Computed values

HSE06 + spin-orbit coupling gives InAs/InAs0.0625P0.625Sb0.3125 on InAs(001) a valence band offset (InAs relative to InAs0.0625P0.625Sb0.3125) of -0.0995 eV and a calculated bandgap of InAs of 0.300 eV.
a dielectric-dependent hybrid + spin-orbit coupling predicts that the junction between Ba0.5Sr0.5TiO3 and SrTiO3, strained to KTaO3 (001) has a valence band offset (Ba0.5Sr0.5TiO3 relative to SrTiO3) of -0.0107 eV, a calculated bandgap of Ba0.5Sr0.5TiO3 of 3.22 eV and a calculated bandgap of SrTiO3 of 3.37 eV.